the reaction SiH2Cl2* → SiHCl2* + H* on Si-terminated TaSi2(10-12) precovered with 9.2 Cl per nm², 1.53 nm² cell
functional: r2SCAN+rVV10//rev-vdW-DF2
remark: the same calculation in rev-vdW-DF2 missed its lab check on clean surfaces' barriers; the layer has a lower arrangement that the search missed; the barrier may be too high, as the path starts above the reactants' lowest state; the surface itself rearranges; counts from the reactant's rearranged layer; the top may be too high, as its layer is in a higher form than the reactant's; may include a further rebuilding of the surface; the layer is metastable; it binds differently on the clean surface
difference in gas-referenced transition-state energy between the covered and clean surfaces (covered − clean): 3.00 eV

reaction Ru(cymene)(chd)* → Ru(cyclo[CH2CHCHCHCHCH])(cymene)* + H* on Ru(10-15) precovered with 5.9 O per nm², 1.69 nm² cell, chd: 1,3-cyclohexadiene, cymene: p-cymene
functional: r2SCAN+rVV10//rev-vdW-DF2
remark: the same calculation in rev-vdW-DF2 missed its lab check on clean surfaces' barriers; the barrier may be far too high, as the path may not begin at the reactant's lowest pose; the layer rearranges into a higher form than its reference, and a lower one may exist; the search may have missed a lower arrangement of the layer; it binds differently on the clean surface
difference in gas-referenced transition-state energy between the covered and clean surfaces (covered − clean): 3.40 eV

the reaction CoCp2* → Co(Cp)* + (Cp)* on Co/Si-terminated CoSi(100) precovered with 14.1 Si per nm², 1.56 nm² cell
functional: RPBE//rev-vdW-DF2
remark: the clean surface's value is doubtful; DFT didn't follow the whole path; it binds differently on the clean surface
difference in gas-referenced transition-state energy between the covered and clean surfaces (covered − clean): 0.15 eV

reaction H2* + Cl* → HCl* + H* on Si-terminated CoSi2(111) precovered with 9.9 Cl per nm², in-plane cell area 1.12 nm²
functional: optB88-vdW//rev-vdW-DF2
remark: the same calculation in rev-vdW-DF2 missed its lab check on clean surfaces' barriers; the layer has a lower arrangement that the search missed; the barrier may be too high, as the path starts above the reactants' lowest state; may include a further rebuilding of the surface; it binds differently on the clean surface
difference in gas-referenced transition-state energy between the covered and clean surfaces (covered − clean): 1.93 eV

the reaction MoHCp(CO)3* → MoH(CO)3* + (Cp)* on Mo(110) precovered with 9.1 NH per nm², 1.75 nm² cell
functional: RPBE//rev-vdW-DF2
remark: the layer has a lower arrangement that the search missed; the barrier may be far too high, as the path may not begin at the reactant's lowest pose; only an estimate, as no saddle converged; the clean surface's value is doubtful
difference in gas-referenced transition-state energy between the covered and clean surfaces (covered − clean): 2.02 eV

Ir(CH2CHCH2)3* dissociation to Ir(CH2CHCH2)2* + CH2CHCH2* on CH2CHCH2-precovered Ir(111) (3.1 CH2CHCH2 nm⁻²), in-plane cell area 1.61 nm²
functional: optB88-vdW//rev-vdW-DF2
remark: the same calculation in rev-vdW-DF2 missed its lab check on clean surfaces' barriers; the clean surface's value is doubtful; it binds differently on the clean surface
difference in gas-referenced transition-state energy between the covered and clean surfaces (covered − clean): 0.73 eV

loss of CH3 from adsorbed Al(CH3)2Cl, giving Al(CH3)Cl* and CH3*, on Al-terminated Al3Ta(110) already carrying 3.6 N(CH3)2 per nm², in-plane cell area 1.4 nm²
functional: optB88-vdW//rev-vdW-DF2
remark: the same calculation in rev-vdW-DF2 missed its lab check on clean surfaces' barriers; the layer rearranges into a higher form than its reference, and a lower one may exist; the clean surface was searched harder than the layer; the clean surface's value is doubtful
difference in gas-referenced transition-state energy between the covered and clean surfaces (covered − clean): 0.86 eV

reaction Rh(C2H4)2(acac)* → Rh(CH3C(O)CHC(CH2)O)(C2H4)2* + H* on Rh(111) precovered with 11.4 Al per nm², 1.57 nm² cell, acac: acetylacetonate
functional: RPBE//rev-vdW-DF2
remark: the layer has a lower arrangement that the search missed; the barrier may be far too high, as the path may not begin at the reactant's lowest pose; the surface itself rearranges; the search may have missed a lower arrangement of the layer; the clean surface's value is doubtful; it binds differently on the clean surface
difference in gas-referenced transition-state energy between the covered and clean surfaces (covered − clean): -1.49 eV

surface reaction TiCl4* + H* ⟶ TiCl3* + HCl* over Al-terminated Al3Ti(110) with 17.1 nm⁻² of preadsorbed H, in-plane cell area 1.4 nm²
functional: RPBE//rev-vdW-DF2
remark: the barrier may be far too high, as the path may not begin at the reactant's lowest pose; the surface itself rearranges; the layer rearranges into a higher form than its reference, and a lower one may exist; the search may have missed a lower arrangement of the layer; it binds differently on the clean surface
difference in gas-referenced transition-state energy between the covered and clean surfaces (covered − clean): 1.92 eV

the reaction Ni(CO)4* → Ni(CO)3* + CO* on Al/Ni-terminated NiAl(110) precovered with 3.2 CH3 per nm², 0.94 nm² cell
functional: r2SCAN+rVV10//rev-vdW-DF2
remark: the same calculation in rev-vdW-DF2 missed its lab check on clean surfaces' barriers; the clean surface was searched harder than the layer; the clean surface's value is doubtful
difference in gas-referenced transition-state energy between the covered and clean surfaces (covered − clean): -0.03 eV

Si2Cl6* → 2 SiCl3* on Si-terminated tetragonal MoSi2(112) with 4.8 I/nm² preadsorbed, in-plane cell area 1.24 nm²
functional: RPBE//rev-vdW-DF2
remark: the barrier may be too high, as the path starts above the reactants' lowest state; the surface itself rearranges; the layer rearranges into a higher form than its reference, and a lower one may exist; the clean surface's value is doubtful
difference in gas-referenced transition-state energy between the covered and clean surfaces (covered − clean): 4.14 eV

the reaction H2* → 2 H* on Al/Sc-terminated Al3Sc(111) precovered with 8.6 CH3 per nm², 1.16 nm² cell
functional: RPBE//rev-vdW-DF2
remark: it binds differently on the clean surface
difference in gas-referenced transition-state energy between the covered and clean surfaces (covered − clean): 0.37 eV